Calculated properties

r2SCAN+rVV10 predicts that the CuInSe2(110)/CuBr(110) heterojunction (remark: not checked against measurements) has a VBO (CuInSe2 − CuBr) of -0.15 eV and a CBO (CuInSe2 − CuBr) of -1.01 eV. r2SCAN+rVV10 with HSE06 band edges gives R-3m RbPrSe2(10-11) on P42/ncm AuBr(001) (remark: 4f levels left out) a VBO (RbPrSe2 − AuBr) of 0.69 eV and a CBO (RbPrSe2 − AuBr) of 0.70 eV. r2SCAN+rVV10 with HSE06 band edges predicts that the In2Si2O7(110)/HfSe2(0001) heterojunction has a VBO (In2Si2O7 − HfSe2) of -2.26 eV and a CBO (In2Si2O7 − HfSe2) of 1.52 eV. r2SCAN+rVV10 with HSE06 band edges gives the Y2SiO5(11-1)/SnSe(100) [Pnma] heterojunction a VBO (Y2SiO5 − SnSe) of -3.28 eV and a CBO (Y2SiO5 − SnSe) of 2.29 eV.